Compound & Case & Theory & Remark & Quadrupole coupling C_Q of ⁶⁷Zn [MHz] & Field-gradient asymmetry η \\
\hline
a-InGaZnO4 at a low density of 4.75 g/cm³ & Zn atom (bonded to 4 O at 1.92 to 2.12 Å), defect-free quenched configuration #4 & r2SCAN meta-GGA & such values missed their lab check; a learned potential made the glass & 32.6 & 0.49 \\